When the intermediate in the aqueous cleavage of the Si-Br bond of SiH2(SiH3)-Br (a cluster model of silicon after a halogen's etch) by HF2⁻ (3 further explicit waters, etchant at 1 mol/L, associative path; at this point: adduct) is calculated with B3LYP-D4/C-PCM, the internuclear distance of the scissile Si–Br bond to the leaving group is 2.973 angstrom, the Si–F bond distance (new bond) is 1.701 angstrom and the new bond–leaving group bond angle is 179 degrees.
When the gas-phase ligand-exchange TS for TiBr4 + Si2H6 → TiHBr3 + SiH3SiH2Br (reaction path with 2S+1 = 1) is calculated with ωB97X-D3(BJ), the d(Si–Br) of the forming bond is 2.50 angstrom and the MBO(Si···Br) for the bond being formed is 0.61.
When the transition state for the gas-phase protolysis reaction SiBr4 + N2H4 → SiBr3NHNH2 + HBr (reaction path with 2S+1 = 1) is calculated with ωB97X-D3(BJ), the Si···Br separation in the bond undergoing cleavage is 3.19 angstrom, the MBO(Si–Br) for the breaking bond is 0.23, the H···N separation in the bond undergoing cleavage is 1.08 angstrom, the MBO(H–N) for the breaking bond is 0.75, the d(Si–N) of the forming bond is 1.84 angstrom and the MBO(Si···N) for the bond being formed is 1.01.
When the reactant complex (RC) for the ligand-exchange reaction MoBr4 + SiH2Cl2 → MoBr3Cl + SiH2BrCl in the gas phase (on the triplet surface) is calculated with ωB97X-D3(BJ), the r(Si–Br) for the bond made in the reaction is 3.63 angstrom and the Mayer bond order for the silicon–bromine bond established in the course of the reaction is 0.00.
When the gas-phase reaction SiBr4 + N2H4 → SiBr3NHNH2 + HBr is calculated with ωB97X-D3(BJ), the length of the reacting Si–Br bond in the first reactant is 2.18 angstrom, the MBO of the reacting Si–Br bond in reactant 1 is 1.26, the Si partial charge in the first reactant (Hirshfeld scheme) is 0.25 e, the r(H-N) for the reacting bond of reactant 2 is 1.02 angstrom and the H-N Mayer BO (reacting bond, reactant 2) is 0.99.
We ran B3LYP-D4/C-PCM on the second transition state in the aqueous cleavage of the Si-Br bond of SiH3-Br by acid hydrolysis with H3O⁺ (3 further explicit waters, etchant at 1 mol/L, associative path; at this point: Si-Br breaks and H transfer) and found that its internuclear distance of the scissile Si–Br bond to the leaving group is 3.014 angstrom and its imaginary-mode frequency νi (magnitude) is 432 cm^-1.
When the reactant complex of the gas-phase silylation TaBr5 + Si2H6 → Ta(SiH3)Br4 + SiH3Br (singlet) is calculated with ωB97X-D3(BJ), the r(Si–Br) for the bond made in the reaction is 3.59 angstrom and the Mayer bond order for the silicon–bromine bond established in the course of the reaction is 0.02.
We ran B3LYP-D4/C-PCM on the intermediate in the aqueous cleavage of the Si-Br bond of SiH2(SiH3)-Br (a cluster model of silicon after a halogen's etch) by F⁻ (3 further explicit waters, etchant at 1 mol/L, associative path; at this point: adduct) and found that its internuclear distance of the scissile Si–Br bond to the leaving group is 2.966 angstrom, its Si–F bond distance (new bond) is 1.699 angstrom and its new bond–leaving group bond angle is 178 degrees.
We ran ωB97X-D3(BJ) on the gas-phase transition state leading from MoO2Br2 and cyclic NHSiH2NHSiH2 to MoO2(NHSiH2NHSiH2Br)Br (singlet path; second reactant: a molecular model of a silazane ring of two Si; surface modeled: silicon nitride) and found that its d(Si–Br) of the forming bond is 2.45 angstrom and its MBO(Si···Br) for the bond being formed is 0.65.
We ran ωB97X-D3(BJ) on the gas-phase protolysis SiBr4 + CH3OH → SiBr3OCH3 + HBr and found that its length of the reacting Si–Br bond in the first reactant is 2.18 angstrom, its MBO of the reacting Si–Br bond in reactant 1 is 1.26, its Si partial charge in the first reactant (Hirshfeld scheme) is 0.25 e, its r(H-O) for the reacting bond of reactant 2 is 0.96 angstrom and its H-O Mayer BO (reacting bond, reactant 2) is 0.98.
When the intermediate in the aqueous cleavage of the Si-Br bond of Si(SiH3)3-Br (a cluster model of silicon after a halogen's etch) by HF (3 further explicit waters, etchant at 1 mol/L, associative path; at this point: adduct) is calculated with B3LYP-D4/C-PCM, the internuclear distance of the scissile Si–Br bond to the leaving group is 2.884 angstrom, the Si–F bond distance (new bond) is 1.744 angstrom and the new bond–leaving group bond angle is 179 degrees.
When the gas-phase transition state leading from MoO2Br2 and cyclic OSiH2OSiH2 to MoO2(OSiH2OSiH2Br)Br (singlet path; second reactant: a molecular model of a siloxane ring of two Si; surface modeled: silica) is calculated with ωB97X-D3(BJ), the d(Si–Br) of the forming bond is 2.42 angstrom and the MBO(Si···Br) for the bond being formed is 0.72.